First-principles data

DFT-r2SCAN predicts that Si3Ge (P-4m2) with Pb on 12.5% of the Ge sites (1.5×10²¹ cm⁻³) (ordered alloy, periodic array of neutral dopants, at the undoped r2SCAN lattice, site symmetry -42m) (remark: not checked against measurements) has an average first-shell distance around lead of 2.571 Å, a shift of Pb away from its nominal lattice site of 0.00 Å and an average nearest-neighbor distance of the replaced atom in the undoped crystal of 2.396 Å.